- MgNi2H3 in Cmce: DFT (r2SCAN) Mg-site Vzz -1.84 ×10²¹ V/m², (Vxx − Vyy)/Vzz at the Mg site 0.69, Mg quadrupolar coupling magnitude 8.84 MHz, maximum magnesium nuclear quadrupole resonance (NQR) frequency 2.46 MHz, Ni-site Vzz -1.73 ×10²¹ V/m², (Vxx − Vyy)/Vzz at the Ni site 0.25